Task: estimate the GGA-PBEsol result for NaCl-type neodymium monosulfide (biaxially strained by -2% in the (001) plane).
Answer: density of states within about 0.2 eV of the Fermi energy 7.021 states/eV per atom, average band velocity magnitude at E_F 0.395 10⁵ m/s, spin polarisation near the Fermi level 96.02 % and maximum local spin moment 3.393 Bohr magnetons

Task: estimate the DFT-LDA result for La2NP in R-3m, rhombohedral (remark: doubtful).
Answer: density of states within about 0.2 eV of the Fermi energy 0.130 states/eV per atom